Calculated properties

Calculations on substitutional selenium on the oxygen site in monoclinic hafnium oxide (P2_1/c, no. 14) (4-coordinate O site, mean O–Hf bond length 2.20 Å, spin-only moments 0 μB (charge +6) and 1 μB (charge +5), charge +6 in a higher-lying local minimum) with r2SCAN (remark: it has rearranged away from the named sites; one charge is never the lowest (negative U); an unsure charge correction; one charge would lose its carrier to a band; the host also self-traps holes; such energies were too low in their lab check) yield a vertical absorption energy for exciting a valence band electron to the defect at charge +6 of 2.65 eV.